Ca$_4$MgSi$_2$N$_6$ (space group C2/m) by DD-r²SCANH → excess of the least direct gap over the band gap by DD-r2SCANH 0.42 eV
TlInBr$_2$ (space group Pmma) by DD-RSH-CAM with spin-orbit coupling → calculated excess of the least direct gap over the band gap by DD-RSH-CAM 0.19 eV
K2(BF4)F (space group C2/c), no spin by r²SCAN+rVV10 → volume 16.9 Å³ per atom
SrMgH4 (space group Cmc21) by r²SCAN+rVV10 → density 2.62 g/cm³, cohesive energy 2.69 eV/atom
TaNCl$_2$ (space group Imm2) by HSE06 → calculated band gap 1.10 eV
wurtz-stannite Li$_2$CdGeO$_4$ by G0W0 with spin-orbit coupling → calculated band gap 5.00 eV
Sn$_4$O(PO$_4$)$_2$ (space group I-4) by r²SCAN+rVV10 → energy of formation -1.88 eV per atom
Sr$_2$Cd$_3$P (space group P-3m1) by r²SCAN → energy of formation -0.58 eV per atom
ScZrP (space group Pnma) by r²SCAN → density 4.79 g/cm³, energy above competing phases 53 meV/atom, cohesive energy 5.53 eV/atom, states at Fermi level 0.53 per eV per atom
ScHfSb (space group P4/nmm) by r²SCAN → net moment 0.00 μB per atom
Y$_4$Sn$_3$Si (space group Amm2) by PBEsol with the coupling to phonons → Sommerfeld coefficient γ 13.65 mJ/(mol K²)
KCl$_3$ (space group P-3c1) by DD-r²SCANH → excess of the least direct gap over the band gap by DD-r2SCANH 0.00 eV
LiBeN (space group Pnma) by r²SCAN+rVV10 → calculated least direct gap 4.06 eV
Tl$_2$FeIF$_4$ (space group P4/mmm) by r²SCAN, averaged at 300 K → mean hole mass 0.61 mₑ
YZnGa (space group P-6m2) by LDA → volume 18.7 Å³ per atom
LiPd4In3 (space group Im-3m) by r²SCAN → share of sunlight that a flat surface absorbs 27 %, plasmonic quality −ε1/ε2 at 633 nm 1.64, reflectance at 633 nm 72 %, transmittance of daylight through a film 10 nm thick 58 %, contrast of the reflectance between polarisations at 633 nm 0 points, ratio of the second-greatest to the greatest of the three principal plasma energies 1